Simulation summary

DFT (LDA) predicts that w-GaN:B with B at 8.33% of cation sites (ε = -3% (biaxial), (0001) film, Ga44B4N48 SQS supercell, collective wurtzite-to-wurtzite inversion via the layered-hexagonal geometry) (remark: the same calculation in r2SCAN+rVV10 missed its lab check; real films switch at far lower fields) has an intrinsic coercive field from max. dE/dP along the path, forward switching of 62.0 MV/cm and a backward-switching intrinsic Ec, from the steepest gradient of the energy–polarization path of 63.1 MV/cm. r2SCAN + harmonic transition-state theory predicts that V_N near the Si3N4/Al0.25Ga0.75N interface on the polar faces of Al0.25Ga0.75N (3.4 Å into the amorphous Si3N4 from interface 1, the metal face, (0001), of Al0.25Ga0.75N against Si3N4, total charge +2, reaction: H in the N vacancy → the vacancy + H on a nearby anion) (remark: one path at one site in one model; only H's modes are counted; no tunnelling; not checked against measurements) has a H/D KIE for the forward step at 125 °C of 1.9, a H/D KIE for the forward step at 400 °C of 1.6, a kH/kD for the reverse reaction at 125 °C of 5.3 and a kH/kD for the reverse reaction at 400 °C of 2.7. optB88-vdW//rev-vdW-DF2 gives CH3CH(CH3)OH adsorbed on Cu(111) (remark: the same calculation in rev-vdW-DF2 missed its lab check) a binding energy to the surface (negative if bound) of -0.62 eV and a formation energy (gas-phase references: CH4, H2O, H2) of 1.50 eV. PBEsol on r2SCAN geometries gives the model's 2 O atoms bonded to two Hf and two W in the orthorhombic Hf0.5Zr0.5O2 in a stack of W(001)/o-Hf0.5Zr0.5O2/W(001) capacitor with an excess of 6.0 O/nm² (remark: atoms' shifts narrowly missed their lab check; one small model of the interface; the stack has a lower, rebuilt form; the shift's zero is unsure by a few tenths of an eV) a mean initial-state O 1s binding-energy shift (relative to the mean line 3 to 5.5 Å from the metal in the orthorhombic Hf0.5Zr0.5O2) of 0.23 eV, a lowest initial-state O 1s binding-energy shift (relative to the mean line 3 to 5.5 Å from the metal in the orthorhombic Hf0.5Zr0.5O2) of 0.21 eV and a highest initial-state O 1s binding-energy shift (relative to the mean line 3 to 5.5 Å from the metal in the orthorhombic Hf0.5Zr0.5O2) of 0.25 eV. B2GP-PLYP-D3(BJ)//ωB97X-D3(BJ) predicts that NbH2⁻ formation by electron attachment to gas-phase Nb(O)H2 with loss of a neutral oxygen atom (remark: not checked against measurements) has an Eth (thermochemical, 0 K) of 7.13 eV. DFT-HSE06 gives Cr on Hf's site in HfO2 (space group Pca21) (remark: this method missed its lab check) a lowest stable net charge of -2 e. ωB97X-D3(BJ) predicts that gaseous Mo(C6H6)⁻ (doublet, anion of: (benzene)molybdenum) has a ZPVE of 2.741 eV. DFT-r2SCAN predicts that H_i defect in amorphous In-Ga-Zn oxide, cation ratio In:Ga:Zn = 4:1:1 (charge -1, hydroxyl O bonded to In at 2.21, 2.39 and 2.41 Å, next O at 2.38 Å from H) (remark: a learned potential made the glass; this method's wavenumbers just missed their lab check) has a harmonic wavenumber of the O–H stretching mode of 3667 cm-1, an O–H bond length of 0.968 Å and a Bader charge of H of 0.53 e.